Calculated properties

Crystal & Symmetry & Case & Functional & Remark & Result \\
\hline
amorphous multicomponent oxide with In, Ga and Zn cations in a mole ratio of 3:2:1 & - & In atom (neighbours O at 2.09, 2.18, 2.19, 2.25, 2.30 and 2.37 Å; nearest metal Ga at 3.03 Å; 3.36 Å from the defect) at an O vacancy (charge +1; the missing O was bonded to 1 In, 1 Ga and 1 Zn; nearest metals In at 2.2 Å, Ga at 2.5 Å, Zn at 2.6 Å, Zn at 2.7 Å and In at 3.4 Å) & HSE06 on r²SCAN geometries & not checked against measurements; a learned potential made the glass; it may ionize in a larger cell; this method's Ga and In couplings were 30 to 70% too small in two measured radicals; the isotropic part lacks core polarization; this form is never the stable one in HSE06 & A_iso(¹¹⁵In) 280 MHz; smallest-magnitude eigenvalue of the In-115 hyperfine matrix 279 MHz; ¹¹⁵In A-tensor principal value (middle by absolute value) 280 MHz; principal ¹¹⁵In hyperfine coupling constant of greatest magnitude 283 MHz \\
a free-standing (-101) film of 8 cation layers cut from monoclinic (P21/c) ZrO2 & - & with 2 H2O taken up on each face per 35 Å² cell & r²SCAN on r²SCAN+rVV10 geometries & not checked against measurements; sensitive to the arrangement of H & absolute electrostatic potential energy difference between the vacuum regions on either side of the slab 0.00 eV \\
Si dangling bond (two O neighbors and one Si neighbor) near the interface between SiO2 and Si0.75Ge0.25(110) pseudomorphically strained to Si & - & within non-crystalline SiO2, 1.4 Å from interface no. 1 & TASK & one site in one model; one charge is only metastable; the same calculation in HSE06 missed its lab check & Et − Ev (+1/0), Si0.75Ge0.25 -0.01 eV; Et − Ev (0/-1), Si0.75Ge0.25 1.16 eV \\
tetragonal (P42/nmc) ZrO2 with La on 12.5% of the cation sites and Ta on 12.5% of the cation sites & - & stress-free, one quasi-random Zr24La4Ta4O64 cell & r²SCAN+rVV10 & not checked against measurements; the tetragonal cell is distorted, and is tetragonal only on average & K_VRH 186 GPa; G_VRH 58 GPa \\
zinc blende indium arsenide & F-43m & manganese-for-indium substitution (Mn_In) & r²SCAN+rVV10 & - & shortest Mn–As separation, defect charge 0 2.49 Å; distance of the Mn atom from the lattice site, charge 0 0.07 Å; shortest Mn–As separation, defect charge -1 2.51 Å; distance of the Mn atom from the lattice site, charge -1 0.08 Å \\
Cl⁻ formation from gas-phase AsCl⁻ by As atom loss & - & - & ωB97M-V//ωB97X-D3(BJ) & not checked against measurements & dissociation energy at 0 K 0.90 eV \\
a-InGaZnO4 at a low density of 5.53 g/cm³ & - & O atom (bonded to 2 In and 1 Ga; 3.20 Å from the defect) at an O vacancy (charge +2; the missing O was bonded to 2 In, 1 Ga and 1 Zn; nearest metals Ga at 2.2 Å, In at 2.3 Å, In at 2.6 Å, Zn at 3.7 Å and Zn at 3.7 Å) & HSE06 on r²SCAN geometries & such values missed their lab check; a learned potential made the glass; includes a lasting rearrangement of the glass & C_Q(¹⁷O) 3.53 MHz \\
Sc/Cl co-substituted polar orthorhombic ZrO2, Sc at 3.12% of the cation sublattice and Cl at 1.56% of the anion sublattice & - & stress-free, Zr31ScO63Cl SQS supercell, one configuration & r²SCAN+rVV10 & not checked against measurements & a-axis lattice constant 5.284 Å; b 5.073 Å; c lattice parameter 5.093 Å \\
gaseous LaCl3(SMe2) & - & name: trichloro(dimethyl sulfide)lanthanum & ωB97M-V without VV10//ωB97X-D3(BJ) & not checked against measurements & α_iso (static, electronic) 19.8 Å³ \\
half-cell reaction [Ge(OH)5]⁻ + 2 H⁺ + 2 e⁻ ⇌ [Ge(OH)3]⁻ + 2 H2O (aqueous) & - & - & LC-ωPBE-D3(BJ)/SMD//B3LYP-D4 with no outer waters & the same calculation in ωB97M-V/SMD missed its lab check; the method's mean absolute error on like measurements is 0.44 V & standard reduction potential E° versus the standard hydrogen electrode -0.21 V \\
gaseous Ir(MeCp) & - & name: (methylcyclopentadienyl)iridium & ωB97X-D3(BJ) & - & zero-point energy 3.020 eV \\
monoclinic hafnium oxide & P2_1/c & silicon-for-hafnium substitution (Si_Hf), spin state with total moment 1 μB for defect charge +1 and 0 μB for defect charge 0 & hybrid DFT (HSE06) & - & ε(+1/0) − Ev 0.70 eV; Ec − ε(+1/0) 5.02 eV \\
LiAg2Ge (lithium silver germanide) & Fm-3m & - & DFT (r2SCAN) & not checked against measurements & Sharvin conductance per unit area through the (001) plane 0.640 ×10¹⁵ S/m²; Sharvin conductance per unit area through the (110) plane 0.634 ×10¹⁵ S/m²; Sharvin conductance per unit area through the (111) plane 0.641 ×10¹⁵ S/m²; ⟨G/A⟩ in the ballistic limit, averaged over all plane normals 0.637 ×10¹⁵ S/m² \\
Si(100)-(2×1), with one H on each dimer atom & - & etch step (*Si)2(*SiH)SiH + MeOH(g) → (*Si)2(*SiH)Si(OCH3) + H2(g) (MeOH replacing H), 1.18 nm² cell & rev-vdW-DF2//r²SCAN+rVV10 & r2SCAN+rVV10 missed its lab check on barriers & ΔE‡ relative to the adsorbed state 1.39 eV; saddle-point energy relative to the separated reactants 1.13 eV; reverse barrier from the adsorbed products 1.94 eV; maximum energy climb along the path through desorption, from any state to a later one 1.39 eV \\
a-Si3N4 slab terminated by NH2 (4.3 nm⁻²) and NH (4.3 nm⁻²) & - & reaction NMe3 → C3H9N* (in which the surface's N-Si bond parts; NMe3 = trimethylamine), 1.16 nm² surface unit cell, gas-phase pressure of 10 Pa & transition-state theory on r²SCAN+rVV10 & this method missed its lab check on sticking probabilities; its edge-sharing tetrahedra may be unusually reactive; one patch of a glass that a learned potential made; other bonds change too; the product can fall back, so it assumes a further step that takes 1 s; the slab has a lower form & log10 of the site-normalised net rate (s⁻¹) at 150 °C, parallel reactions not considered -9.8; log10 of the site-normalised net rate (s⁻¹) at 250 °C, parallel reactions not considered -10.0; log10 of the site-normalised net rate (s⁻¹) at 350 °C, parallel reactions not considered -10.6; log10 of the site-normalised net rate (s⁻¹) at 450 °C, parallel reactions not considered -11.0 \\
reaction Ti(N(CH3)2)2Cl* + AlH3Cl* → TiH(N(CH3)2)2Cl* + AlH2Cl* on Al-terminated Al3Ti(110) & - & - & RPBE//rev-vdW-DF2 & this method puts whole depositions too far uphill & ΔE of reaction with adsorbates at infinite separation -0.33 eV \\
amorphous multicomponent oxide with In, Ga and Zn cations in a mole ratio of 2:2:1 & - & O atom (bonded to 3 In; 3.08 Å from the defect) at interstitial H (charge -1; as a hydroxyl; nearest metals Zn at 2.4 Å, Ga at 2.5 Å, In at 2.5 Å, In at 3.0 Å and Ga at 3.2 Å) & DFT (r2SCAN) & not checked against measurements; a learned potential made the glass; it may ionize in a larger cell; metals trap two of the electrons, and in HSE06 such forms are almost never as stable as charge +1; without the cell's charged background, about 0.2 eV higher per unit of positive charge; with the core hole its sign may differ & initial-state O 1s core-level shift (CLS) from the mean O binding energy in the defect-free film 0.01 eV; defect-induced initial-state shift in the O 1s binding energy of the same atom -0.10 eV \\
ABC-type thermal ALD of Ir on Ir(111) (A = IrCl(CO)3, B = CH3CH2I, C = H2) & - & doses: 10 Pa for 2 s then 100 Pa for 10 s then 100 Pa for 10 s, with 5 s purges & a mean-field microkinetic model on optB88-vdW//rev-vdW-DF2 (worse than guessing on published processes) & this model missed its lab check; the model has no sink for the precursor's carbon, so any that stays limits growth; no sign that the precursor is stable & atomic layer deposition window, upper temperature (scanned 50–400 °C) 225 °C \\
gas-phase oxidative addition Rh(C2H4)Cp + H2 → RhH2(C2H4)Cp & - & - & ωB97X-D3(BJ) & - & molar reaction entropy ΔrS at T = 298 K and p = 1 bar -122.8 J/(mol K); reaction zero-point energy change ΔE_ZPE 20.8 kJ mol⁻¹ \\
gaseous NiCl2(NCMe)⁻ & - & doublet, in loosely held pieces, anion of: (acetonitrile)dichloronickel & ωB97X-D3(BJ) & - & zero-point energy 1.314 eV \\
half-monolayer (2×1) phase of O in triply coordinated sites on Mo(110) & - & C atom (in C5HF6O2; bonded to O and 2 C; one of 2 alike) of reacted hexafluoroacetylacetone (enol) (split into C5HF6O2 (on Mo) and H (on O)), areal coverage of 0.89 per square nanometer & r²SCAN ΔSCF on r²SCAN+rVV10 geometries & not checked against measurements; other products may be lower & core-level C 1s binding-energy shift (relative to C bonded to O and 2 C in gaseous Hhfac, 1.31, 1.36 and 1.52 Å from its heavy neighbours, after adding the adsorbate-free surface's work function) -4.51 eV; initial-state part of the C 1s shift (relative to C bonded to O and 2 C in gaseous Hhfac, 1.31, 1.36 and 1.52 Å from its heavy neighbours, after adding the adsorbate-free surface's work function) -0.84 eV; final-state (screening) part of the C 1s shift (relative to C bonded to O and 2 C in gaseous Hhfac, 1.31, 1.36 and 1.52 Å from its heavy neighbours, after adding the adsorbate-free surface's work function) -3.67 eV \\
reaction VOF2(g) → VF2(g) + O(g) & - & - & ωB97M-V//ωB97X-D3(BJ) & not checked against measurements; unsure, as CCSD(T) disagrees & bond cleavage energy at 0 K 5.56 eV \\
B-niobium pentoxide & C2/c & lithium in an interstitial position (Li_i) & DFT (r2SCAN) & a lower state may be missing & number of singly occupied orbitals in the +1 charge state 0.0; number of singly occupied orbitals in the 0 charge state 1 \\
near-interfacial V_O in an amorphous HfO2/In3GaZn2O8 bilayer, both layers amorphous & - & interface 1, depth 5.5 Å into a-HfO2, first shell of 4 Hf, Fermi energy at the a-In3GaZn2O8 VBM, molecular O2 as reference & DFT (r2SCAN) & one site in one model; a nearby site is lower; a lower state of another sort isn't counted; a lower structure may be missing; not checked against measurements & formation energy for a defect charge of +2 1.57 eV \\
gas-phase reaction Al(MeCp)(CH3)2 → Al(CH3)2 + MeCp & - & - & CCSD(T)//PBE0-D3(BJ) & not checked against measurements & enthalpy of reaction at 298 K 327.9 kJ mol⁻¹ \\
P42/nmc-phase ZrO2 with 6.25% Y and 6.25% Gd cation substitution, compensated by vacancies on 3.12% of the O sites & - & stress-free, Zr28Y2Gd2O62 SQS supercell, one configuration & DFT (LDA) & not checked against measurements & shortest pseudocubic lattice parameter 5.074 Å; median of the three pseudocubic lattice parameters 5.077 Å; longest cell edge in the pseudocubic setting 5.090 Å \\
coherent, periodic multilayer of rock-salt-type MgO and BeO with layers parallel to (001) & - & layer thicknesses of 3 and 1 cation planes, stress-free P21 structure & DD-PBE0 on r²SCAN+rVV10 geometries & not checked against measurements; functionals give different space groups & calculated energy gap 7.8 eV \\
bare cubic TaN(100), distorted versus amorphous SiO2 with 4.1 OH per nm² & - & initial uptake of Mo(CO)6 with no inhibitor, precursor at 10 Pa & transition-state theory on r²SCAN+rVV10 (no better than guessing on published processes) & this method missed its lab check on sticking probabilities; first steps on ideal surfaces, not a film's selectivity; one patch of a glass that a learned potential made; the slab has a lower form; this approach missed its lab check on selectivity; uptake on TaN(100) may be too high & log₁₀ of the uptake selectivity ratio, TaN(100) over SiO2, at 150 °C 9.9; log₁₀ of the uptake selectivity ratio, TaN(100) over SiO2, at 250 °C 8.8; log₁₀ of the uptake selectivity ratio, TaN(100) over SiO2, at 350 °C 8.1 \\
[CrO3Cl2]²⁻ dissolved in water & - & singlet, trigonal-bipyramidal structure & B3LYP-D4/C-PCM with no outer waters & - & zero-point energy (ZPE) 28.9 kJ mol⁻¹; coordination number of Cr 5 \\
Co_5/(2×2)-O/Ru(0001) (θ_O = 0.25 ML, O at hcp sites) & - & most stable 3D or vertical isomer & r²SCAN+rVV10 & the slab's magnetism may be an artefact & d_min(Co-Co) in the cluster 2.22 Å; shortest bond length to surface O 1.92 Å; total Bader charge of the cluster 1.29 e; ms of the cluster (Hirshfeld, net) 10.3 μ_B; adhesion energy of the cluster to the support, without cluster relaxation energy (positive = attractive) 9.50 eV \\
aqueous [Ru(HCO3)(OH)(H2O)4]⁺ & - & octahedral, doublet, ligand bound by 1 O, protonated at O; ligand, in any protonation state: carbonate & ωB97M-V/SMD//B3LYP-D4 with 12 explicit outer waters & - & net intrinsic atomic orbital charge of the outer-sphere water molecules 0.48 e \\
previously adsorbate-free (10-10) face of GaN loaded with 3.0 HCl per square nanometer & - & removal of one surface atom as GaCl3(g), cell area 0.99 nm² & rev-vdW-DF2//r²SCAN+rVV10 & not checked against measurements; an upper bound & energy required for removal at the least strongly held site found, any ligands being taken from the surface 6.18 eV \\